r²SCAN ΔSCF run on reduced-density amorphous InGaZnO4 (ρ = 5.24 g cm⁻³), O atom (neighbours Ga at 1.82 Å (which has 5 O), Ga at 1.92 Å (4 O), Zn at 1.97 Å (4 O); 2.48 Å from the defect) at interstitial H (charge -1; as H on metal; nearest metals Ga at 1.6 Å, In at 2.0 Å, Ga at 2.9 Å, Ga at 3.1 Å and Ga at 3.1 Å) (remark: not checked against measurements; a learned potential made the glass; usually not the lowest form at this charge; without the cell's charged background, about 0.2 eV higher per unit of positive charge) finished: ΔEB(O 1s) with respect to the pristine-film O average = -0.15 eV